Computed values

- amorphous Al2O3 with 7.2 OH/nm², full inhibitor layer of 1,2-ethanedithiol (bound by ethanedithiol + OH* → C2H5S2* + H2O), 1.11 nm² surface unit cell, packing density 2.7 molecules/nm²: r2SCAN+rVV10 (remark: one patch of a glass that a learned potential made; the full layer is unfavourable at 200 °C and 100 Pa; the slab has a lower form) mean length of the S-Al bonds to the surface 2.36 Å, mean Bader charge of a molecule's largest adsorbed fragment -0.76 e, change in the cell's dipole moment from the uninhibited surface (positive if its positive end points outward) -0.38 e Å